Calculated properties

Pb3Au2Ca3 (P-62m) / r2SCAN / net spin moment 0.0 μB per atom
CdMgSeS (P3m1) / r2SCAN / r2SCAN electronic dielectric constant 4.88
Hf2YB6 (P6/mmm), (30-32) surface / r2SCAN / work function φ 3.5 eV
Pt3Si2 (Cmcm), C in an interstitial position / r2SCAN (remark: sensitive to the k-mesh) / binding energy Eb of one inserted C atom -2.66 eV